DFT results

DFT-r2SCAN predicts that P substituting for As in In2Ga5As2Sb5 (Imm2) (1 in 4) has a substitutional energy of 0.1 eV.
DFT-r2SCAN gives CaAu₂GeS₄ (I222) an effective mass of electrons of 0.33 m₀.
DFT-HSE06 predicts that a neutral Pd vacancy in Pd6AuIn8 (R-3) (30-atom cell) has a density of electronic states g(E) within roughly 0.4 eV on either side of the Fermi level of 0.327 states/eV per atom.
DFT-PBEsol gives the As_Te defect (2-fold site) in a sheet of GeTe (1 in every 16 substituted) (remark: doubtful) a substitutional energy of 0.8 eV.
DFT-PBEsol gives LaRuSn₃ intermetallic (I4mm) a lowest optical phonon frequency at Γ (imaginary shown as negative) of 72.66 1/cm.
DFT-HSE06 predicts that the (110) surface plane of MnFe₃Ni₂ intermetallic (P4mm) (8.0 Å thin film) (remark: doubtful) has a work function of 4.5 eV.
r²SCAN+rVV10 gives the Pd_Cu⁰ defect (site 3 of 3) in PdCu₆ intermetallic (R3̄m) (28-site supercell, μ_Cu at the Cu-rich limit) a defect formation enthalpy ΔH_f of -0.3 eV.
r²SCAN+D3(BJ) gives the Cl_Br⁰ defect in WCl₃Br (Immm) (30-atom host supercell) a mean radial displacement of the defect's first coordination shell (positive outward) of -0.013 Å and a largest displacement of a host atom of 0.045 Å.
DFT (LDA) predicts that the (110) surface plane of TiV₃ intermetallic (Cmcm) (9.9 Å thin film) has a work function of 3.6 eV.
DFT-r2SCAN gives the W_Ga defect in FeCo₂Ga intermetallic (Fm3̄m) (1 in every 8 substituted) a density of electronic states g(E) within roughly 0.4 eV on either side of the Fermi level of 0.275 states/eV per atom, a spin polarisation near the Fermi level of 26.43 %, a total magnetization of the cell of 43 μB and a largest atomic spin magnetic moment of 3.033 μB.
DFT-r2SCAN gives the H_O defect in delafossite CuAlO₂ (R3̄m) (1 in every 14 substituted) a total magnetization of the cell of 1 μB and a largest atomic spin magnetic moment of 0.185 μB.
DFT-r2SCAN predicts that the Br_Se defect in ordered Hg₀.₇₅Zn₀.₂₅S₀.₅Se₀.₅ (Pmm2) (1 in every 8 substituted) (remark: doubtful) has a substitutional energy of 0.0 eV.
optB86b-vdW gives P substituting for As (site 4 of 4) in In5Al2N3As4 (R3m) (25% P) a density of electronic states g(E) within roughly 0.4 eV on either side of the Fermi level of 0.068 states/eV per atom.
DFT (LDA) gives RbLi₂SbBr₆ (R3̄) an effective mass of electrons of 0.68 m₀.
DFT-r2SCAN predicts that the (100) surface plane of Pt₅Zn₂Al intermetallic (Pbam) (10.8 Å thin film) has a calculated energy gap of 0.0 eV.
mBEEF predicts that the (110) surface plane of CrNi₄ intermetallic (I4/m) (11.7 Å thin film) (remark: doubtful: it includes the strain energy of another functional's geometry) has a surface energy γ of 2.7 J/m².
PET-OMat-S (machine-learned potential) gives Li₂BaSiSTe₂Se (Cm) a G_VRH of 13.41 GPa, a Young's modulus (Voigt–Reuss–Hill average) of 34.60 GPa, an ω_max(Γ) of the simulation cell of 482.1 1/cm, a Li₂BaSiSSe₃–Li₂BaSiSTe₃ mixing energy (Cm endmembers as reference) of 10.24 meV atom⁻¹, a Poisson's ratio (Voigt–Reuss–Hill average) of 0.290 and a longitudinal sound velocity v_l (polycrystalline) of 3.345 km/s.
DFT-HSE06 predicts that the V_Cu⁰ defect in HfAuCu₄ intermetallic (F4̄3m) (24-atom host supercell) has a density of electronic states g(E) within roughly 0.4 eV on either side of the Fermi level of 0.316 states/eV per atom.
DFT-r2SCAN gives the (101) surface of Sc5Ag4Zn (P4/mmm) (9.9 Å film) a surface energy γ of 1.5 J/m².
WC gives the (100) surface plane of magnesium zinc telluride MgZn₂Te₃ (I4̄m2) (10.9 Å thin film) an electron affinity (EA) of 3.6 eV.
DFT-HSE06 gives the Cᵢ⁰ defect in calcium lanthanum telluride CaLa₄Te₅ (I4/m) (30-atom host supercell) a density of electronic states g(E) within roughly 0.4 eV on either side of the Fermi level of 0.385 states/eV per atom.
DFT-r2SCAN predicts that Ir substituting for Al in Co2AlSi2 (P-3m1) (1 in 6) has a substitutional energy of 2.3 eV.
r²SCAN+rVV10 gives the (110) surface plane of Pd₂Ni intermetallic (Immm) (10.8 Å thin film) (remark: doubtful: it includes the strain energy of another functional's geometry) a surface energy γ of 1.8 J/m².
N12 predicts that the (001) surface of Ir2Si (Pnma) (11.5 Å film) has a surface energy γ of 2.4 J/m².